DFT results

monoclinic TaTi3Mo5 [Cm] by SCAN+rVV10 (remark: doubtful: it includes the strain energy of another functional's geometry) -> energy of mixing from Ti4Mo5 and Ta4Mo5 in the Fmmm structure 0.647 meV/atom
monoclinic Ca4Cd2AsPSb2 [Cm] by r2SCAN -> hole mass (harmonic mean over directions) 0.468 m_e, median energy of the optical transitions 3.517 eV, energy of mixing from Ca2CdAsSb and Ca2CdPSb in the Cmc21 structure 0.966 meV/atom
trigonal GeSi5C2 [P3m1] by LDA -> density of states within about 0.4 eV of the Fermi level 0.203 states/eV per atom
Fe2Si [P-3m1], Sb substituting for Si, 25% Sb by SCAN+rVV10 -> density of states within about 0.4 eV of the Fermi level 0.607 states/eV per atom, spin polarisation near the Fermi level -37.98 %, net spin moment of the cell 16.73 μB, largest spin moment on one atom 2.760 μB
(110) tetragonal Ag4SnSb surface [P4/mmm], 5.2 Å thick layer by r²SCAN+D3(BJ) -> work function 4.50 eV
monoclinic HfTi2Si3 [C2] by SevenNet-0 (machine-learned potential) -> volume 15.7 Å³/atom
NiAu2Zn, (110)-cut slab, thickness ≈ 8 Å, Pd substituted for the outermost Au by WC -> theoretical band gap 0.00 eV
(100) orthorhombic WPt3 surface [Pmmn], 4.5 Å thick layer by optB88-vdW (remark: doubtful: it includes the strain energy of another functional's geometry) -> surface energy 1.99 J/m2
hexagonal Ca2Zn3Al [P6_3/mmc] by HSE06 -> formation energy -0.29 eV/atom
monoclinic In2Ga2P3As [Pm], neutral gallium on the arsenic site (Ga_{As}) (next to 3 Ga and 1 In), pure-element reservoirs, 32-atom supercell by PBEsol (remark: doubtful) -> formation energy 1.72 eV
trigonal BaCuO2 [P3_121] by v2-sregTM -> density of states within about 0.4 eV of the Fermi level 0.540 states/eV per atom
(101) tetragonal CuAlSe2 surface [P4_2/m], 8.3 Å thick layer by LDA (remark: doubtful: it includes the strain energy of another functional's geometry) -> surface energy 0.44 J/m2
tetragonal Cu2MoTe4 [I-4], neutral copper vacancy defect (Vac_{Cu}), pure-element reservoirs, 35-atom supercell by r²SCAN+rVV10 (remark: doubtful) -> formation energy 1.01 eV
rhombohedral Sc2SbTe [R3m], neutral scandium on the tellurium site (Sc_{Te}), pure-element reservoirs, 28-atom supercell by r2SCAN -> formation energy 5.04 eV
(001) perovskite YScO3 surface, 10.8 Å thick layer by r2SCAN -> surface energy 1.56 J/m2
orthorhombic Zr2InN [Cmcm] by r2SCAN -> lattice constant a 3.263 Å, lattice constant b 18.21 Å, lattice constant c 4.640 Å, density 7.498 g/cm³, mean distance to the nearest neighbour 2.406 Å, shortest distance between two atoms 2.245 Å [expt.: Zr2InN (hexagonal, P63/mmc): density 7.53 g/cm³ (X-ray density)]
hexagonal Pt5Al [P-62m] by r²SCAN+SOC -> density of states within about 0.2 eV of the Fermi level 0.823 states/eV per atom
zinc-blende ScN by HSE06 -> theoretical band gap 3.63 eV [expt.: ScN (Fm-3m): band gap 0.9 eV]
(11-20) trigonal TiNb3C2P2 surface [P3m1], 6.5 Å thick layer by MACE-MPA-0 (machine-learned potential) -> surface energy 2.15 J/m2
Cs3RbBa4As2Sb2 [I4mm] by LDA (remark: doubtful: it includes the strain energy of another functional's geometry) -> formation energy -0.74 eV/atom
monoclinic AlB5N6 [C2] by r2SCAN -> theoretical band gap 4.27 eV
orthorhombic MgZr3N [Pmmm], neutral boron interstitial defect (B_{i}), 30 atoms per supercell by HSE06 -> density of states within about 0.4 eV of the Fermi level 0.383 states/eV per atom
hcp Au [P63/mmc], (11-20) surface, 8.5 Å film by r2SCAN -> mean distance to the nearest neighbour 2.773 Å, distance between the film's outermost nuclei 6.982 Å, shortest distance between two atoms 2.741 Å
cotunnite HfO2 [Pnma], Ag substituting for Hf, 1 in 8 by PBEsol -> substitution energy 12.32 eV